crystal; case; theory; remark; ⁷⁵As isotropic hyperfine coupling constant a_iso [MHz]; ⁷⁵As dipolar hyperfine coupling A_dip (A∥ = A_iso + 2A_dip) [MHz]
GaAs; complex of a hydrogen interstitial defect and a sulfur substitutional on arsenic (Hᵢ–S_As), charge +1, spin 1/2, about C3v symmetry, nucleus: As with 4 Ga at 2.44 to 2.45 Å, 8.52 Å from the atom with the most spin, mean of 3 alike; r2SCAN on HSE06 geometries; "this charge is never the stable one; the isotropic part lacks core polarization; in a test radical the isotropic part was over 25% off the all-electron value"; 25.4; 5.17